First-principles data

r²SCAN+rVV10 with HSE06 band edges run on orthorhombic Ba2BiMgSb in Cmc2_1, no. 36, Ba antisite on the Mg site (Ba_Mg), at the defect's most favorable μ limit finished: formation energy at the VBM for charge state 0 = 1.14 eV
r²SCAN with HSE06 band edges run on monoclinic GaLa2N3 in C2/c, no. 15, interstitial La (La_i), at the chemical potentials of the host's decomposition phases (remark: further charges may be stable) finished: formation energy at the VBM for charge state +3 = 0.87 eV
r²SCAN+rVV10 with HSE06 band edges run on BaBiSe2F in P4/nmm, Se vacancy, site 2c at 0.25 0.25 0.8, in the growth that favours it most (remark: further charges may be stable; By its imaginary polar vibration the perfect crystal would distort at 0 K, and these numbers are for the undistorted form) finished: formation energy at the VBM for charge state +2 = -1.76 eV, formation energy at the VBM for charge state +1 = -0.71 eV, formation energy at the VBM for charge state 0 = 0.33 eV
r²SCAN with HSE06 band edges run on post-perovskite magnesium metagermanate, Mg antisite on the Ge site (Mg_Ge), at the defect's most favorable μ limit (remark: further charges may be stable) finished: formation energy at the VBM for charge state -1 = 4.20 eV, formation energy at the VBM for charge state -2 = 6.04 eV